| crystal | system | functional | remark | energy of formation from CH4(g), NH3(g) and H2(g) [eV] | change in adsorption energy relative to the clean surface (positive = weaker binding) [eV] |
|---|---|---|---|---|---|
| CH2CNC on the (0001) surface of ruthenium precovered with 3.9 nitrogen atoms per nm² | simulation cell of 1.02 nm² in the surface plane | rev-vdW-DF2 | this method missed its lab check on clean surfaces; the layer rearranges into a higher form than its reference, and a lower one may exist; the search may have missed a lower arrangement of the layer | 4.34 | 0.61 |